Calculations on Hf2GeSiO8 [I-4, tetragonal] with MACE-MPA-0 (machine-learned potential) yield a bulk modulus K of 223 GPa.
With PET-OMat-S (machine-learned potential), we obtain for cobalt silver telluride (CoAgTe4) [P2_1/c, monoclinic] a bulk modulus K of 60 GPa.
With GGA-PBE, we obtain for ordered In0.5Ga0.5P [P-4m2, tetragonal] (same cell size and shape as InGaAs2) a bulk modulus K of 31 GPa.
When CrFeCoNi (fcc, Fm-3m) is measured, the bulk modulus is 206 GPa (3rd-order Birch-Murnaghan fit, high-pressure XRD). With MACE-MPA-0 (machine-learned potential), we obtain for CrFeCoNi [Pmm2] a bulk modulus K of 172 GPa.
In the lab, GaAs (phase not stated) shows a bulk modulus of 78.4 GPa (single crystal, 77.4 K, from single-crystal elastic constants). With PET-OMAD-S (machine-learned potential), we obtain for SC16 GaAs a bulk modulus K of 60 GPa.
Calculations on MgZnCo4O8 [F-43m] with SevenNet-0+D3(BJ) (machine-learned potential) yield a bulk modulus K of 279 GPa.
With MACE-MPA-0 (machine-learned potential), we obtain for ordered AlP0.5Sb0.5 [P-4m2, tetragonal] (same cell size and shape as Al2AsSb) a bulk modulus K of 49 GPa.
In the lab, Cu (Fm-3m) shows a bulk modulus of 131 GPa (approximate). Calculations on Cu [Fm-3m, cubic] with GGA-PBEsol (remark: doubtful) yield a bulk modulus K of 174 GPa.
Calculations on wurtzite SiGe [P63mc] with r²SCAN yield a bulk modulus K of 84 GPa.
With SevenNet-0 (machine-learned potential), we obtain for CuZnO2 [P3m1] a bulk modulus K of 126 GPa.
With GGA-PBE, we obtain for barium copper selenide (BaCu2Se2) [I4/mmm, tetragonal] a bulk modulus K of 56 GPa.
Calculations on yttrium scandium gallium nitride (YScGa2N4) [P2/m, monoclinic] (same cell size and shape as YScAl2N4) with PET-OMat-S (machine-learned potential) yield a bulk modulus K of 232 GPa.
With PET-OMat-S (machine-learned potential), we obtain for hafnium niobium nitride (HfNbN2) [P-6m2, hexagonal] a bulk modulus K of 277 GPa.
With PET-OMat-S (machine-learned potential), we obtain for zirconium cobalt nickel silicide (Zr3CoNi4Si4) [Pm, monoclinic] a bulk modulus K of 161 GPa.
Calculations on barium molybdenum oxide (BaMoO3) [Pm-3m, cubic] (same cell size and shape as BaPbO3) with GGA-PBE yield a bulk modulus K of 51 GPa.
Calculations on WReS3Te [P3m1, trigonal] with PBE+D3(BJ) yield a bulk modulus K of 62 GPa.